Calculations on Co3Ag2Cu2 (space group I4mm) with EAM (force field) (remark: without LO-TO splitting) yield a highest phonon wavenumber at q = 0 (without LO–TO splitting) of 268 cm-1. Calculations on MgMoO4 (space group C2/c) with r2SCAN+rVV10 (remark: without LO-TO splitting) yield a highest phonon wavenumber at q = 0 (without LO–TO splitting) of 938 cm-1. With DFT (PBEsol), we obtain for AgSr2Tl (space group P2_1/m) (remark: without LO-TO splitting) a highest phonon wavenumber at q = 0 (without LO–TO splitting) of 120 cm-1. With PET-MAD-S 1.6 (machine-learned potential), we obtain for InLuZr4 (space group Cmmm) (remark: without LO-TO splitting) a highest phonon wavenumber at q = 0 (without LO–TO splitting) of 157 cm-1. Calculations on Mg2O7V2 (space group C2/m) with SevenNet-0 (machine-learned potential) (remark: without LO-TO splitting) yield a highest phonon wavenumber at q = 0 (without LO–TO splitting) of 910 cm-1. With MACE-MPA-0 (machine-learned potential), we obtain for Pt2Ni3Ge4 (space group P3m1) (remark: without LO-TO splitting) a highest phonon wavenumber at q = 0 (without LO–TO splitting) of 328 cm-1. Calculations on Mo6Ta2Ti (space group P-31m) with SevenNet-0 (machine-learned potential) (remark: without LO-TO splitting) yield a highest phonon wavenumber at q = 0 (without LO–TO splitting) of 231 cm-1. With PET-OMat-S+D3(BJ) (machine-learned potential), we obtain for C6H8N2O2 (space group P2_1/c) (at 4.5 GPa) (remark: without LO-TO splitting) a highest phonon wavenumber at q = 0 (without LO–TO splitting) of 3131 cm-1.